Simulation summary

crystal & symmetry & system & theory & result \\
\hline
Ir4Sn3Pb5 & P-43m & - & revTPSS & formation energy per atom 0.0 eV atom⁻¹ \\
CdCu$_2$SiTeS$_3$ & Cm & - & DFT-HSE06 & highest Γ-point phonon frequency of the simulation cell 499.5 cm^-1; E$_{mix}$ (ref. Cu$_2$CdSiS$_4$ and Cu$_2$CdSiTe$_4$, both I$\bar{4}$2m) 34.19 meV/atom \\
Al$_4$CdP$_4$Te & R3m & uniaxial [11$\bar{2}$0] strain of -2% & DFT-PBEsol & strain-induced change in total energy 2.937 meV/atom; uniaxial stress (tension positive) -2.062 GPa \\
Sn$_2$Si$_2$CGe$_3$ & Amm2 & - & DFT-r2SCAN & volume per atom 22 Å3/atom \\